At the r²SCAN level, α-UH2O4 (+3% biaxial strain in the (100) plane) (remark: doubtful: two programs disagree under PBEsol) shows a mean nearest-neighbour (NN) spacing of 1.321 Å, a minimum distance from U to its nearest neighbors of 1.784 Å and a maximum first-shell U–neighbour separation r_max of 1.784 Å.
According to GGA-PBEsol, Co2Ge in Pnma (+1.6% uniaxial strain along [010], other dimensions held) has a mean nearest-neighbour (NN) spacing of 2.358 Å, a minimum distance from Ge to its nearest neighbors of 2.339 Å and a maximum first-shell Ge–neighbour separation r_max of 2.626 Å.
According to r²SCAN, Bi2WO6 in C2/m (-4.5% uniaxial strain along [010], other dimensions held) has a mean nearest-neighbour (NN) spacing of 2.030 Å, a minimum distance from W to its nearest neighbors of 1.768 Å and a maximum first-shell W–neighbour separation r_max of 2.267 Å.
At the HSE level, Be2SSe in I-42d (-3% biaxial strain in the (100) plane, other dimensions held) shows a mean nearest-neighbour (NN) spacing of 2.095 Å, a minimum distance from S to its nearest neighbors of 2.068 Å and a maximum first-shell S–neighbour separation r_max of 2.070 Å.